{"compound": "amorphous Ga-Zn oxide (Ga:Zn = 2:1)", "system": "Ga atom (bonded to 4 O and 1 H; to 4 O without the defect; 1.82 Å from the defect) at an O vacancy with one H 2.3 Å away (charge -1; as H on metal; the missing O was bonded to 2 Ga and 1 Zn; the metals nearest to the vacant site are Zn at 1.2 Å, Ga at 1.7 Å, Ga at 2.5 Å, Ga at 3.0 Å and Ga at 3.1 Å)", "method": "LAK on r2SCAN geometries", "remark": "such values missed their lab check; a learned potential made the glass; metals trap two of the electrons", "quadrupole coupling C_Q of ⁷¹Ga [MHz]": -5.3}